Simulation summary

When the reaction B2H6(g) → BH3* + BH3(g) (dissociative adsorption) at the two atoms of one dimer (bare Si and bare Si) on otherwise Br-covered Si(001)-2×1 (2.36 nm² cell) is calculated with HSE06-D3(BJ)//r2SCAN+rVV10 with a CCSD(T) cluster correction (remark: r2SCAN+rVV10 missed its lab check on barriers; the saddle covers only part of the step), the activation barrier (from the adsorbed state) is 0.37 eV, the transition-state energy (relative to the separated reactants) is -0.03 eV and the overall barrier (largest rise from any state to a later one, desorption included) is 0.37 eV.
When the reaction Si-O + H2 → Si-H + H-O of one molecule with one Si-O bond in amorphous SiO2 (at the bond with the lowest transition state found) is calculated with rev-vdW-DF2 on r2SCAN+rVV10 geometries (remark: barely checked against measurements; a learned potential made the glass; probably about 0.2 eV too low, to judge by coupled cluster on molecules), the activation barrier (from the molecule's lowest state beside the bond) is 1.89 eV.